Compound  Case  Functional  Remark  Result
pristine p(2×2)-reconstructed Si(100) with buckled dimers  surface Si atom (bonded to 2 Si, and to O of the adsorbate; 0.5 Å below the adsorbate-free surface's top heavy atom) beside reacted N2O (split into N2 (with no bond to the surface) and O (on Si)), adsorbed at an areal density of 0.85/nm²  r²SCAN+rVV10  other products may be lower  Si-Si bond distance 2.31 Å; interatomic distance of the Si-O bond (substrate to adsorbate) 1.62 Å
Si0.5Ge0.5(100)-(2×1):H with one H per dimer atom  surface Si atom (bonded to Si and 2 Ge, and to Mo of the adsorbate; 0.1 Å below the adsorbate-free surface's top heavy atom) beside the adsorbed product of the step Si-H* + MoO2Cl2 → Si-MoO2Cl* + HCl, adsorbed at an areal density of 0.82/nm²  r²SCAN+rVV10  one random arrangement of the alloy; the product may have lower forms  Si-Si bond distance 2.36 Å; shortest Si–Ge bond 2.42 Å; maximum Si–Ge bond length 2.45 Å; interatomic distance of the Si-Mo bond (substrate to adsorbate) 2.54 Å
clean C54-TiSi2(001) slab  surface Si atom (bonded to Si and 4 Ti, and to W of the adsorbate; 0.1 Å below the adsorbate-free surface's top heavy atom; one of 2 alike) beside reacted WF6 (split into F4W (on Si and Ti), F (on Si and Ti) and F (on Ti)), adsorbed at an areal density of 0.64/nm²  r²SCAN+rVV10  the thin slab distorts; the surface is metastable, as it has a lower form; other products may be lower  Si-Si bond distance 2.45 Å; shortest Si–Ti bond 2.49 Å; maximum Si–Ti bond length 2.81 Å; interatomic distance of the Si-W bond (substrate to adsorbate) 2.52 Å